C2H5OH(ads) on clean Al(111), molecularly adsorbed at 0.91 per nm² by vdW-DF2 (remark: the same calculation in r2SCAN+rVV10 missed its lab check) → E_slab+ads − E_slab − E_ads,free -0.41 eV
Pt adatom on porous free-standing graphene lacking one six-atom ring, with 6 in-plane N atoms taking the place of the rim atoms, at the relaxed adatom position by r2SCAN+rVV10 (remark: the spin state depends on the k-mesh) → atomic moment of platinum by Hirshfeld analysis 0.80 μB, net magnetic moment (spin) 1.04 μB
clean Cu(111), reaction [C2H5O]* + Hf(NEtMe)4 → NEtMe* + [C2H5O]Hf(NEtMe)3 (Hf(NEtMe)4 = tetrakis(ethylmethylamido)hafnium) at a full inhibitor layer of ethanol (bound by EtOH → C2H5O* + ½ H2; 4.7 per nm²), less one molecule per cell,, 1.48 nm² surface unit cell by optB88-vdW//r2SCAN+rVV10 (remark: not checked against measurements) → apparent activation energy relative to the separated reactants 0.00 eV, reaction barrier from the adsorbed state 1.24 eV, reaction energy with the products still adsorbed, referenced to the separated reactants -1.14 eV, overall energy change of reaction from isolated reactants to isolated products -0.12 eV
beta-N4Si3, interstitial O atom (O(i)), -2 charge state, 1 × 10²⁰ defects per cm³, excluding scattering by free carriers, isotropic average by HSE06 (partly with r2SCAN force constants) + T-matrix and Boltzmann transport (remark: the same calculation in r2SCAN missed its lab check on dopants that give free carriers; the defect's scattering is probably a little low; this method makes the pure crystal's conductivity far too high) → lattice thermal conductivity κL at 300 K with the defect modeled as a massless force-constant perturbation 127 W/m·K
WSi2 in I4/mmm, free-standing 0.78 nm thick (001) film, 6 atomic layers, both faces Si-terminated and cut 1.29 Å above the next W layer by r2SCAN meta-GGA → electronic density of states at the Fermi energy, N(EF) 0.468 states/(eV atom)
bixbyite In2O3 in Ia-3, Be on In's site, on the In site with 6 O neighbours at a mean 2.19 Å, net spin 1 μB at charge 0 and 0 μB at charge -1 by HISS (remark: the same atoms are lower as another defect; this method missed its lab check) → acceptor ionization energy (0/−) 1.66 eV, (0/−) CTL below the CBM 1.89 eV
polar orthorhombic (Pca21) Hf0.5Zr0.5O2 with Ca on 3.12% of the cation sites and compensating vacancies on 1.56% of the O sites, (001) film at 0% biaxial strain, one quasi-random Zr16Hf15CaO63 cell, uniform polarization reversal through the tetragonal structure by r2SCAN+rVV10 (remark: this method missed its lab check; real films switch at far lower fields) → intrinsic coercive field from the maximum slope of the switching path, forward 10.5 MV/cm, homogeneous-switching coercive field from the path's steepest slope, backward 8.5 MV/cm
loss of one Cl atom from adsorbed AlH3Cl to the Al/Sc-terminated Al3Sc(111) surface, leaving AlH3* and Cl* by harmonic transition-state theory on r2SCAN+rVV10//rev-vdW-DF2 (remark: the same calculation in rev-vdW-DF2 missed its lab check on barriers) → base-10 logarithm of the forward reaction rate constant in s⁻¹ at 200 °C 9.4, base-10 logarithm of the forward reaction rate constant in s⁻¹ at 300 °C 9.9, base-10 logarithm of the forward reaction rate constant in s⁻¹ at 400 °C 10.2, 300 °C reverse rate constant per site at unit coverages, log10(k/s⁻¹) 5.9
free pair of neutral calcium and scandium atoms, state: lowest found, ratio: interaction energy / unscreened nuclear repulsion energy by scalar-relativistic r2SCAN (remark: not checked against measurements) → screening function at r = 1.8 Å 0.00109, screening function at r = 2 Å 0.000557, screening function at r = 2.2 Å 0.000250, screening function at r = 2.4 Å 7.44e-05, screening function at r = 2.6 Å -0.000133, screening function at r = 2.8 Å -0.000266
AlN in P6_3mc, ordered alloy with P substituting for 1 of 8 N atoms, B4 parent lattice, cell formula Al8N7P, cell symmetry P3m1, total charge 0, tensile axis [0001], uniaxial stress conditions by r2SCAN meta-GGA → σ_true at 11.9% tensile strain 30.0 GPa, σ_true at 12.5% tensile strain 30.0 GPa
first transition state in the aqueous cleavage of the Si-N bond of Si(NHSiH3)(OH)2-NHSiH3 (a cluster model of silicon nitride) by water, 3 further explicit waters, in pure water, associative path; at this point: Si-O forms and 2 H transfers by B3LYP-D4/C-PCM → Si(central)–N(leaving) bond length 1.776 angstrom, abs(ν_imag) 724 cm⁻¹, length of the partially formed Si-O bond 1.839 angstrom, angle of the bond being formed to the leaving-group bond 88 degrees
clean GaN(11-20) surface, reaction Be (adatom) + Ga (top layer) → Be (top layer) + Ga (adatom) (an adatom's exchange into the top layer), surface cell area 1.14 nm² by ωB97M-V//r2SCAN+rVV10 (remark: not checked against measurements) → forward reaction barrier, Ea,fwd 0.77 eV, reverse activation barrier Ea(rev) 2.70 eV
bare MgO (100) substrate, surface Mg atom (bonded to 5 O, and to N of the adsorbate; 0.2 Å above the adsorbate-free surface's top heavy atom; one of 3 alike) beside intact adsorbed Ti(NMe2)4, surface coverage 0.71 nm⁻² by HSE06 ΔSCF on r2SCAN+rVV10 geometries (remark: its lab check passed, but had no case like this) → Mg 2p3/2 BE shift from the substrate signal 0.43 eV
low-cristobalite SiO2(101) carrying 4.9 single silanol (≡Si–OH) sites per nm², etch step (*CH2)(*O)2SiF + HF(g) + HF(g) → (*CH2)(*O)SiF2 + *OH + HF(g) (HF breaking the Si-O back bond, with a second HF as the proton's relay; CH2 in place of one of the site's O neighbours), 1.63 nm² supercell by HSE06-D3(BJ)//r2SCAN+rVV10 with a CCSD(T) cluster correction (remark: r2SCAN+rVV10 missed its lab check on barriers; a higher saddle may lie on the way) → activation energy Ea with respect to the adsorbed reactant state 2.00 eV, ETS (relative to separated reactants) 0.76 eV, reverse activation barrier with respect to the adsorbed final state 1.02 eV
a-InGaZnO (In:Ga:Zn = 4:1:1), O atom (bonded to 3 In and 1 Zn; 3.37 Å from the defect) at an O vacancy holding one H (charge +1; as H on metal; the missing O was bonded to 3 In and 1 Zn; nearest metals In at 2.0 Å, In at 2.2 Å, Zn at 2.3 Å, In at 2.4 Å and Zn at 3.2 Å) by LAK on r2SCAN geometries (remark: such values missed their lab check; a learned potential made the glass; the sign means little, as η is near 1) → ¹⁷O C_Q 1.58 MHz
low-density amorphous InGaZnO4 (5.53 g/cm³), O atom (bonded to 1 In, 1 Ga and 2 Zn at 1.91 to 2.23 Å), defect-free, melt-quenched sample 4 by r2SCAN meta-GGA (remark: such values missed their lab check; a learned potential made the glass) → ¹⁷O C_Q 1.77 MHz, electric field gradient asymmetry parameter 0.82
wz-AlN with a cation-site Sc concentration of 8.33%, film orientation (0001), -3% biaxial strain, Al44Sc4N48 simulation cell, one quasi-random structure by DFT-LDA (remark: not checked against measurements) → unit-cell parameter a 3.032 angstrom, cell parameter c 5.059 angstrom
a-InGaZnO (In:Ga:Zn = 1:1:2), In atom (bonded to 6 O; 2.87 Å from the defect) at interstitial H (charge +1; as a hydroxyl; nearest metals Zn at 2.3 Å, Zn at 2.5 Å, Ga at 2.5 Å, In at 2.9 Å and Ga at 3.0 Å) by LAK on r2SCAN geometries (remark: such values missed their lab check, which had only other elements; a learned potential made the glass) → C_Q (e²qQ/h) of ¹¹⁵In -255 MHz
ZB AsGa, As-site O (O(As)), S = 1/2 center, net charge 0, symmetry ~C3v by PBEsol on HSE06 geometries (remark: this charge is never the stable one) → net unpaired spin on all arsenic atoms combined 0.35 electrons, net unpaired spin on all gallium atoms combined 0.56 electrons, net unpaired spin on all oxygen atoms combined 0.08 electrons
(22-47) symmetric tilt boundary about the [1-100] axis in hexagonal close-packed Ru by r2SCAN meta-GGA → maximum interstitial hole radius (hole center to nearest nucleus) 2.26 angstrom
O vacancy with added F near the interface of amorphous Al2O3 on β-Ga2O3(-201), 1.1 Å into the a-Al2O3 from interface 1 by HISS (remark: one site in one model; not checked against measurements) → fluorine binding energy (positive when bound, relative to the free atom) for a charge-conserving reaction at q = +1 7.42 eV, binding energy (positive if bound) relative to a free F atom (Fermi level at the CBM of β-Ga2O3) 6.19 eV
gaseous RuMe(CO), name: carbonyl(methyl)ruthenium by B2GP-PLYP-D3(BJ)//ωB97X-D3(BJ) (remark: not checked against measurements) → vertical ionisation energy (VIE) 7.75 eV, ionization energy (adiabatic) 7.64 eV, vertical EA 1.29 eV
chain-C6 adsorbed on Al-terminated Al3Ta(110), chain-C6: a chain of bare carbon atoms by optB88-vdW//rev-vdW-DF2 (remark: the same calculation in rev-vdW-DF2 missed its lab check) → energy of formation from CH4(g) and H2(g) 11.01 eV
clean W(100), one impact of a neutral 15 eV He atom, incident along the normal, on a line that passes 0.46 Å from W at the top and 1.80 Å from W 1.5 Å below the top, slab at 0 K by r2SCAN molecular dynamics (remark: one trajectory, not a mean) → residual kinetic energy of the retained atoms when the run ends at 93 fs 0.32 eV, final ΔE_pot (t = 93 fs) 0.57 eV, time-integrated power lost through damping to the surrounding solid at the end of the 93 fs trajectory 0.01 eV
MoNF2* + H* → MoNF* + HF* on the Mo/N-terminated β-Mo2N(001) surface by harmonic transition-state theory on RPBE//rev-vdW-DF2 → log10 of the forward rate coefficient in s⁻¹ per surface site at 200 °C, for unit coverages of the reactants -3.8, log10 of the forward rate coefficient in s⁻¹ per surface site at 300 °C, for unit coverages of the reactants -0.6, log10 of the forward rate coefficient in s⁻¹ per surface site at 400 °C, for unit coverages of the reactants 1.6, 300 °C reverse rate constant per site at unit coverages, log10(k/s⁻¹) 9.4
bare Co(0001), ordered monolayer of the phosphonic acid C8H19O3P (R-PO(OH)2 → RPO3* + H2, R = octyl) by BEEF-vdW on rev-vdW-DF2 geometries (remark: not checked against measurements; a small difference, which magnifies errors) → energy change per molecule added on taking the packing density from 3.17 to 3.81 per nm² (negative if energy is released) 0.8 eV, energy change per molecule added on taking the packing density from 3.81 to 4.76 per nm² (negative if energy is released) -3.0 eV
clean Si(001)-2×1, strained by −1.5% in its plane, reaction Bi (adatom) + Si (top layer) → Bi (top layer) + Si (adatom) (incorporation of an adatom), 2.29 nm² cell by r2SCAN+rVV10 → average Bi adatom–substrate bond length 2.67 angstrom, mean length of the bonds between bismuth in the uppermost layer and neighbouring host atoms 2.70 angstrom
Si-I, substitutional Pt atom next to a substitutional Al atom (Pt(Si)–Al(Si)), charge 0, spin 1/2, about C1 symmetry, nucleus: Si with 3 Si at 2.34 to 2.36 Å and 1 Al at 2.43 Å, 6.07 Å from the atom with the most spin by PBEsol on HSE06 geometries → atomic spin population (Voronoi partitioning) 0.044 electrons
NiSi (201) in Pnma, outer planes as cut: Ni/Si/Ni/Ni at depths of 0.0/0.2/0.3/1.1 Å, axes: 5.2 × 3.4 × 5.6 Å by r2SCAN+rVV10//rev-vdW-DF2 (remark: not checked against measurements) → surface energy σ (at mid-range chemical potentials) 2.9 J m⁻²
aqueous-phase scission of the gallium–arsenic bond in Ga(OH)2(H2O)-AsH2 (a molecular model for GaAs) by H3PO4, no further explicit waters, etchant at 1 mol/L, a path on which the metal first binds the new group by ωB97M-V/SMD//B3LYP-D4 (remark: this method missed its lab check; no saddle was found, so a constrained structure stands in for it; includes the metal's uptake of water; the metal may hold too few waters) → relative Gibbs energy of TS3 (Ga-As scission, 25 °C, separated reactants = 0) -8.5 kJ mol⁻¹
SiO2 on Si0.5Ge0.5(001) coherently strained to Si, Si dangling bond (backed by two Si and one Ge, a model of the Pb1 centre) near the interface, 1.0 Å into the Si0.5Ge0.5 from interface 1, total charge +1, reaction: Si-H + H in a bond of the channel → bare Si + H2 by HISS (remark: one path at one site in one model; the reactants have a lower arrangement; the same calculation in HSE06 missed its lab check) → forward activation energy 0.79 eV, energy of the final state relative to the initial state 0.09 eV
m-HfO2(-111) chlorinated to 9.2 Cl per nm², ligand transfer Cl* + HCOOH → HCOO* + HCl, which hands HCOO to a top Hf atom (originally bonded to 4 O and 3 Cl), surface unit cell of 1.31 nm² by ωB97M-V//r2SCAN+rVV10 (remark: not checked against measurements; includes the strain of a crowded layer) → E_ads of the reactant prior to reaction (more negative = stronger binding) -0.50 eV